Computed values

Calculations on GaN(101̄0) with OH singly capping each uppermost Ga and H singly capping each uppermost N, at an adsorbed HF loading of 8.1 per nm² (surface area of 0.99 nm² per cell) with r²SCAN+rVV10 (remark: a rebuilt layer, which a real surface needn't reach) yield an average Bader atomic charge before the modification, for lifted surface N bonded to 2 of the added H of -1.51 e and a mean q_Bader(N) after modification, lifted surface N bonded to 2 added H atoms of -1.15 e.